Formula  Case  Functional  Remark  Hirshfeld atomic spin moment, Pd [Bohr magnetons]  net magnetic moment (spin) [Bohr magnetons]
one Pd atom on free-standing monolayer 1H-MoS2 with a 21.8° tilt boundary of pentagons and heptagons, with S-S bonds  where it lands  r2SCAN+rVV10  the spin state depends on the k-mesh  0.11  2